DFT results

compound & space group & method & remark & Pugh's ratio B/G & longitudinal speed of sound [km s⁻¹] & transverse wave speed c$_{T}$ [km s⁻¹] & average speed of sound [km s⁻¹] & Debye temp. [K] & minimum lattice thermal conductivity [W/(m K)] \\
\hline
YSc$_{3}$Cu$_{8}$ & P3m1 & r²SCAN & metallic, and in good metals electrons carry most of the heat & 2.50 & 5.03 & 2.57 & 2.88 & 345 & 0.92 \\